HSE06 run on monoclinic HfO2 (P21/c), Nb on Hf's site next to interstitial H, charge +1, spin 1/2, about C1 symmetry, nucleus: Nb with 7 O at 2.05 to 2.20 Å and 1 H at 2.33 Å, part of the defect and with the most spin finished: net spin on the atom (in its Voronoi cell) = 0.766 electrons, net s spin on the atom (in its PAW sphere) = 0.005 electrons, net p spin on the atom (in its PAW sphere) = 0.008 electrons, net d spin on the atom (in its PAW sphere) = 0.752 electrons